Task: estimate the PET-OMat-S (machine-learned potential) result for CuHg2AlSe4 in No. 121.
Answer: cell volume per atom 26.2 Å³/atom

Q: What does DFT-LDA give for GaBN2 in No. 39 (2 GPa)?
A: The effective mass of electrons is 0.75 m_e.

Q: What does r²SCAN give for Zr2Ga3 in No. 63?
A: The electronic density of states near the Fermi level (within about 0.2 eV) is 0.399 states/eV per atom.

Q: What does r²SCAN give for Mn3NP in No. 63 (FM ordering)?
A: The cell volume per atom is 10.9 Å³/atom.